Computed values

Within ωB97X-D3(BJ), the transition state of the gas-phase protolysis Ti(CH3)Cl3 + N2H4 → Ti(NH2NH)Cl3 + CH4 (singlet path) is found to have a length of the breaking Ti–C bond of 2.31 Å, a Mayer bond order of the breaking Ti–C bond of 0.70, a length of the breaking H–N bond of 1.23 Å, a Mayer bond order of the breaking H–N bond of 0.43, a Ti-N distance (forming bond) of 2.08 Å and a Mayer's bond order for the nascent titanium-nitrogen bond of 1.05.
Within RPBE//rev-vdW-DF2, C2H5 adsorbed on Ru(0001) precovered with 3.1 Me-amd per nm² (1.59 nm² cell, Me-amd: N,N'-dimethylacetamidinate) (remark: the same calculation in rev-vdW-DF2 missed its lab check on clean surfaces; the clean surface's cell may differ in width) is found to have a change in adsorbate binding energy from the clean surface (positive = weakened, negative = strengthened) of 1.27 eV.
gaseous Ru(allyl)Br(CO)3 (name: (allyl)bromotricarbonylruthenium) was studied in binary-encounter-Bethe (BEB) theory on G0W0 levels//ωB97X-D3(BJ) (remark: not checked against measurements), where its total ionization cross section at an incident electron energy of 70 eV equals 27.0 Å², its total ionization cross section at an incident electron energy of 100 eV equals 26.5 Å², its total ionization cross section at an incident electron energy of 200 eV equals 21.4 Å², its total ionization cross section at an incident electron energy of 500 eV equals 12.8 Å² and its total ionization cross section at an incident electron energy of 1000 eV equals 7.81 Å².
a ferroelectric Pca2_1 HfO2(001) film sandwiched between W(110) electrodes under short-circuit conditions (8 cation planes thick, bcc W strained to fit the film, abrupt single-domain model, polarization counted from cubic fluorite, with 1/2 N added for each outermost cation at its top interface, polarized toward the top interface, at the interface that the polarization points toward) was studied in r2SCAN+rVV10 (remark: not checked against measurements), where its d_int (last cation plane of the film to first plane of the electrode) equals 2.69 Å, its intralayer buckling of the electrode's 1st layer equals 0.44 Å, its areal charge density σ of the nearer electrode half from Bader analysis equals 4.50 e/nm², its Bader atomic charge averaged over the film's outermost N atoms equals -1.47 e, its Bader atomic charge averaged over the film's outermost O atoms equals -1.26 e and its maximum protrusion of film nitrogen beyond the film's outermost cations equals 1.53 Å.
Mg on Al's site next to interstitial Cu in α-Al2O3 (space group R-3c) (charge -1, spin 1/2, about C3 symmetry, nucleus: O with 4 Al at 1.81 to 2.00 Å, 4.38 Å from the atom with the most spin, mean of 3 alike) was studied in PBEsol on HSE06 geometries (remark: this charge is never the stable one; the sign means little, as η is near 1), where its electric quadrupole interaction constant eQV_zz/h of O-17 equals -2.06 MHz.
tetragonal (P42/nmc) Hf0.25Zr0.75O2 with Gd on 6.25% of the cation sites and compensating vacancies on 1.56% of the O sites (stress-free, one quasi-random Zr23Hf7Gd2O63 cell) was studied in r2SCAN (remark: the same calculation in r2SCAN+rVV10 missed its lab check), where its average clamped static dielectric constant equals 42.6, its smallest eigenvalue of the static ε_r tensor at zero strain change equals 21.1, its intermediate principal low-frequency dielectric constant at constant strain, ionic plus electronic equals 48.0 and its largest principal static relative permittivity ε^S equals 58.6.
A Ga atom (bonded to 3 N at 1.97 to 2.07 Å and 1 Ga at 2.65 Å; 1.9 Å from the defect's centre; 4.5 Å into the GaN from the interface) (the lower in binding energy of 2 such) at an N vacancy (charge -1; 3.4 Å into the GaN from the interface) in a stack of SiO2 on GaN(1-100) was studied in PBEsol ΔSCF on HSE06 geometries (remark: atoms' shifts narrowly missed their lab check; one small model of the interface), where its Ga 2p core-level shift relative to the mean binding energy inside defect-free GaN equals -0.84 eV, its initial-state contribution to the Ga 2p core-level shift relative to the mean line position inside defect-free GaN equals -0.41 eV and its core-hole relaxation part of the Ga 2p chemical shift with respect to the mean line inside the defect-free GaN equals -0.43 eV.
Within DD-r2SCAN, Al on Si's site next to Al on Si's site in α-quartz SiO2 (space group P3221) (in its lowest form at each charge) (remark: not checked against measurements) is found to have a (+/0) defect level above the top of the valence band of 1.82 eV, a rate of change with pressure of E_T − E_V for the (+1/0) level of 47 meV/GPa and a pressure coefficient of E_C − ε(+1/0) of 82 meV/GPa.
the step Ir(acac)3* → Ir(CH3C(O)CC(CH3)O)(acac)2* + H* on the (211) face of iridium precovered by 2.2 Si atoms per nm² (1.82 nm² cell, acac: acetylacetonate) was studied in rev-vdW-DF2 (remark: the barrier may be far too high, as the path may not begin at the reactant's lowest pose), where its d(C–H) at the transition state for the bond being cleaved equals 1.40 Å, its magnitude of the imaginary frequency at the transition state in the rigid-slab approximation equals 668 cm-1, its Bader charge on the adsorbate in the transition state (net) equals -0.80 e and its ZPE difference between transition state and initial state equals -0.18 eV.
Within PBEsol, a cluster of 4 Re atoms on the clean rutile TiO2(110) surface (lowest-energy structure found, unreacted with the surface) (remark: the same calculation in r2SCAN+rVV10 missed its lab check; rests on an intact structure that is metastable against reacting with the surface; depends on the slab's thickness) is found to have a cluster binding energy per atom vs. separated adatoms on the surface (positive = bound) of 2.20 eV, a single-atom removal energy, referenced to an isolated adatom on the surface of 3.04 eV, a formation energy per atom with respect to bulk metal of 2.98 eV, a cluster binding energy per atom with respect to atoms in vacuum (> 0 if bound) of 5.81 eV and an energy cost of dividing into two surface-bound clusters with 2 and 2 atoms of 2.61 eV.
Within PBE0-D3(BJ)/SMD//B3LYP-D4, the reaction of NH2OH with GeH(SiH3)3 in water to give Ge(ONH2)(SiH3)3 and H2 (1 M undissociated species in pure water, implicit solvent only) (remark: checked against only a few measurements) is found to have a free energy of reaction ΔG_r (T = 25 °C) of 27.9 kJ mol⁻¹.
I substituting for one Ti atom at a depth of 3.1 Å in Si/Ti-terminated TiSi(210) (axes labelled so that b < c < a, relaxed I sits off its lattice site) was studied in r2SCAN+rVV10 on rescaled rev-vdW-DF2 geometries (remark: the same calculation in rev-vdW-DF2 missed its lab check on pure metals; metastable, as a structure with a displaced host atom lies lower), where its I_Ti defect formation energy with chemical potentials fixed by gas-phase HI minus ½ H2 for I and the elemental solid for Ti equals 5.76 eV and its solute segregation energy (zero at the corresponding site 5.1 Å deep, negative where this site is more stable) equals -1.14 eV.
Within HSE06 on r2SCAN+rVV10 geometries, polar orthorhombic (Pca2_1) ZrO2, Mg on 3.12% of cation sites, compensating O vacancies on 1.56% of O sites, uncompensated O vacancies on 3.12% of O sites (zero stress, single Zr31MgO61 SQS, homogeneous polarization switching via the tetragonal phase) (remark: not checked against measurements) is found to have an activation barrier for ferroelectric switching of 40.3 meV per formula unit.
Within RPBE, B diffusion along the coincidence interface of Rh(111) with bcc Ta(110) (6:5 coincidence cell, rotation angle 19.5°, Ta strained by -0.4% and -2.4%) (remark: the same calculation in r2SCAN missed its lab check; an idealized interface) is found to have an energy barrier for interstitial boron migration parallel to [-101] of 1.56 eV and an energy barrier for interstitial boron migration parallel to [1-21] of 1.63 eV.
Within ωB97M-V//r2SCAN+rVV10, the reaction Sr* + 2 F* + 2 Hacnac(g) → Sr vacancy + Sr(acnac)2(g) + 2 HF(g) (acnac = 4-iminopent-2-en-2-olate) at a top Sr atom (originally bonded to 7 F) on SrF2(111) surface (1.29 nm² surface cell) (remark: r2SCAN+rVV10 missed its lab check on which materials etch) is found to have an energy change of the overall reaction per etched atom of 6.69 eV.
Within rev-vdW-DF2, gaseous Ga(C9H15O2)3 (C9H15O2 has SMILES CCCCC(C(C)=O)=C(C)[O-]) (from the crystal with space group P-1, 2 formula units per primitive cell, hypothetical packing copied from the Co analogue) is found to have a dipole moment of 1.89 D and a mean Ga–O bond distance of 1.971 Å.
Within r2SCAN+rVV10, the band of the O-H stretch of hydrogen-bonded OH bonded to Si (one mode per cell) at the reacting site after the step O-H* + HfCl4 → O-HfCl3* + HCl on β-Si3N4(0001) covered with OH (6.0 nm⁻²) and NH (6.0 nm⁻²) (cell area 1.5 nm²) (remark: such values missed their lab check in r2SCAN+rVV10; the product may have lower forms; rough for a hydrogen-bonded group) is found to have a fundamental frequency in the Morse oscillator model of 3483 cm-1.
Within PBEsol ΔSCF on r2SCAN+rVV10 geometries, a surface Zr atom (bonded to 6 O, and to F of the adsorbate; 0.8 Å below the adsorbate-free surface's top heavy atom) beside intact adsorbed HF on bare monoclinic ZrO2(-111) (coverage 0.75 per nm²) (remark: its lab check passed, but had no case like this; its calibration, in a metal, may not carry over; at best metastable, as a reacted form is lower; less sure for a transition metal in a compound) is found to have an E_B(Zr 3d5/2) (adsorbate-free surface E_vac = 0, calibrated to one experimental line) of 186.50 eV.
Within r2SCAN ΔSCF on r2SCAN+rVV10 geometries, an O atom (bonded to C, and to Hf of the surface; accepting an H bond from O) of intact adsorbed hexafluoroacetylacetone (enol) on fluorinated monoclinic HfO2(001) with 7.6 × 10¹⁴ bridging F atoms/cm² (adsorbed at an areal density of 0.95/nm²) (remark: not checked against measurements; one of several forms of this termination; the surface is metastable, as it has a lower form; at best metastable, as a reacted form is lower) is found to have an O 1s binding energy shift with respect to O bonded to C in Hhfac vapor of -1.60 eV, an initial-state part of the O 1s shift (relative to O bonded to C in gaseous Hhfac) of -0.45 eV and an O 1s final-state (relaxation) shift relative to O bonded to C in gas-phase hfacH of -1.15 eV.
Within HSE06 ΔSCF on r2SCAN geometries, a Ga atom (neighbours O at 1.83, 1.83, 1.87 and 1.90 Å; nearest metal Ga at 2.89 Å; 3.46 Å from the defect) at interstitial H (charge +1; as a hydroxyl; nearest metals Ga at 2.3 Å, Ga at 2.4 Å, Ga at 2.6 Å, Zn at 2.6 Å and Ga at 3.1 Å) in amorphous Ga-Zn oxide (Ga:Zn = 5:1) (remark: not checked against measurements; a learned potential made the glass; without the cell's charged background, about 0.2 eV higher per unit of positive charge) is found to have a ΔBE(Ga 2p) relative to the Ga mean in the defect-free film of 0.68 eV.
A Cl atom (bonded to Ta of the surface) of reacted SiH3Cl (split into SiH2 (on N and Ta), H (on Ta) and Cl (on Ta)) on clean c-TaN(100) with a distorted structure (adsorbed at an areal density of 0.65/nm²) was studied in PBEsol ΔSCF on r2SCAN+rVV10 geometries (remark: its lab check passed, but had no case like this; the thin slab distorts; the surface is metastable, as it has a lower form; the slab is probably too thin, so it may be 0.4 eV off; other products may be lower), where its Cl 2p3/2 binding energy (referenced to the Fermi level, calibrated to one measured line) equals 198.42 eV.
An O vacancy (charge 0; 4.7 Å into the amorphous Si4O5N2 from the interface; nearest its centre are Si at 1.4 Å, Si at 1.4 Å and O at 2.4 Å) in a stack of Si4O5N2/Si(001) was studied in PBEsol on HSE06 geometries (remark: atoms' shifts narrowly missed their lab check; one small model of the interface), where its defect-induced Si 2p core-level binding energy shift (initial-state approximation, single atom at 3.7 Å from the defect centre, higher-valued of 2 groups there) equals 0.09 eV, its mean initial-state Si 2p core-electron binding energy shift (ΔCEBE) induced by the defect on 2 atoms lying 3.8 Å from its centre equals 0.03 eV and its N 1s ΔBE due to the defect (initial state, single atom, r = 3.8 Å from the defect centre) equals -0.03 eV.
Within r2SCAN, an O atom (bonded to 4 Zn; 2.78 Å from the defect) at an O vacancy with one H 2.3 Å away (charge -1; as H on metal; the missing O was bonded to 1 In and 4 Zn; the metals nearest to the vacant site are Zn at 1.5 Å, Zn at 1.7 Å, Zn at 2.0 Å, Zn at 2.4 Å and In at 2.4 Å) in amorphous In-Zn oxide (In:Zn = 1:5) (remark: not checked against measurements; a learned potential made the glass; it may ionize in a larger cell; metals trap two of the electrons, and in HSE06 such forms are almost never as stable as charge +1; without the cell's charged background, about 0.2 eV higher per unit of positive charge; with the core hole its sign may differ) is found to have a ΔE_B(O 1s, initial state) with respect to the pristine-film O average of -0.23 eV and an O 1s binding energy shift without final-state effects, relative to the same atom in the absence of the defect of -0.05 eV.
the second transition state for Mo–O bond cleavage by aqueous F⁻ in the MoO3 cluster model MoO2(OH)-OMoO2OH (no further explicit waters, etchant at 1 mol/L, a path on which the metal first binds the new group; at this point: Mo-O breaks) was studied in ωB97M-V/SMD//B3LYP-D4 (remark: the vibrations don't confirm a saddle), where its WBI of the Mo–O bond to the leaving group equals 0.04, its net atomic charge of the molybdenum centre from intrinsic atomic orbitals equals 1.98 e and its leaving-oxygen IAO charge equals -0.76 e.
Within ωB97M-V/C-PCM//B3LYP-D4, the aqueous cleavage of the Al-As bond of AlCl2(H2O)-AsH2 (a cluster model of AlAs) by H3PO4 (3 further explicit waters, etchant at 1 mol/L, a second alternative to the lowest path found, a path on which the metal first binds the new group) (remark: this method missed its lab check; the metal has fewer neighbors than in many solids, so may react far more easily than its film; the metal may hold too few waters; ωB97M-V's barriers on metals are below measured ones) is found to have a Gibbs energy of activation at 25 °C taken as the largest increase from the reactants or any preceding minimum of 24.2 kJ mol⁻¹.
Within r2SCAN, heavily Sn-doped GaN (P6₃mc) at a doping level of 6.1×10²⁰ cm⁻³ (1.39% of N replaced) (periodic neutral impurities, r2SCAN lattice of the undoped host, spin-orbit coupling neglected) (remark: not checked against measurements) is found to have a calculated first moment of the minority-spin Sn p-derived in-gap band, measured from the VBM of 1.51 eV, a calculated minimum energy of the minority-spin Sn p impurity band in the band gap, measured from the valence-band edge of 1.26 eV, a calculated maximum energy of the minority-spin Sn p-derived gap states above the VBM of 1.69 eV, a filling of the minority-spin Sn p level in the gap of 67 % and a percentage of the minority-spin Sn p in-gap level residing on the Sn atom of 34 %.
the reaction Si3H8* → SiH3SiH2SiH2* + H* on Si-terminated PtSi(011) (axes b < a < c) precovered with 3.8 CH3 per nm² (1.58 nm² cell) was studied in r2SCAN+rVV10//rev-vdW-DF2 (remark: not checked against measurements), where its reaction energy with each species adsorbed separately equals -1.62 eV.
The band of the bend of CH bonded to three C (mixed with the motion of the slab's own bonds; 10 modes per cell) at the reacting site before the step C-H* + Hf(NMe2)4 → C-Hf(NMe2)3* + HNMe2 on H-passivated diamond(111) with a single H on each top-layer C (cell area 0.9 nm²) was studied in r2SCAN+rVV10, where its lowest harmonic frequency in the band equals 1244 cm-1 and its upper end of the band's harmonic frequency range equals 1292 cm-1.
a bilayer of boron phosphide on MoSSe (S-Mo-Se from the bottom) in AbA Bc stacking (stacking sequence read from the bottom up, capital letters denote anions, lattice-matched by strain) was studied in LDA (remark: not checked against measurements), where its valence-band maximum (VBM) vs. vacuum above the slab equals -5.371 eV and its CB edge position vs. top vacuum level equals -4.580 eV.
Within harmonic transition-state theory on r2SCAN+rVV10//rev-vdW-DF2, the surface reaction ZrHBr3* + H* → ZrBr3* + H2* on D0₂₃-structured ZrAl3(110) terminated by Al (remark: the same calculation in rev-vdW-DF2 missed its lab check on barriers; only an estimate, as no saddle converged) is found to have a common logarithm of the rate constant of the forward reaction in s⁻¹ per site, at 200 °C and unit coverages of -3.6, a common logarithm of the rate constant of the forward reaction in s⁻¹ per site, at 300 °C and unit coverages of -0.7, a common logarithm of the rate constant of the forward reaction in s⁻¹ per site, at 400 °C and unit coverages of 1.4 and a common logarithm of the rate constant of the back reaction in s⁻¹ per site, at 300 °C and unit coverages of 6.1.
an isolated Ga atom dissolved in a-SiO2 (OH:Si = 1:6) (charge state q = +2, lowest-energy site per supercell, averaged over supercells) was studied in r2SCAN (remark: this method missed its lab check; the glass is a bond-switching model), where its d_min(Ga–X), X = any neighbouring atom equals 2.00 Å.
An O atom (bonded to 4 In; 3.53 Å from the defect) at interstitial H (charge +1; as a hydroxyl; nearest metals In at 2.5 Å, Ga at 2.6 Å, In at 2.7 Å, In at 2.7 Å and In at 2.7 Å) in amorphous In-Ga-Zn oxide (In:Ga:Zn = 3:1:1) was studied in LAK on r2SCAN geometries (remark: such values missed their lab check; a learned potential made the glass), where its ¹⁷O QCC (C_Q) equals -2.75 MHz.